MgZnO2 (Pmc2₁) with 6.25% Nb substitution for Zn (1.3×10²¹ cm⁻³), ordered alloy supercell, periodic charge-neutral doping, pristine r2SCAN lattice constants, SOC not included | r²SCAN (remark: not checked against measurements) | centroid of the lowest majority-spin Nb d-derived conduction-band level above the VBM 3.11 eV | bottom of the lowest Nb d level in the majority-spin channel of the conduction band, relative to the valence band maximum 3.10 eV | top of the lowest spin-majority Nb d-derived band in the CB, measured from the VBM 3.12 eV | electron filling of the lowest-lying majority-spin niobium d level within the conduction band 100 % | percentage of the lowest majority-spin Nb d level in the conduction band residing on Nb 80 %